At the PET-OMat-S (machine-learned potential) level, InGa2BSb4 (R3m) (remark: without LO-TO splitting) shows a highest zone-center phonon of 516 cm⁻¹.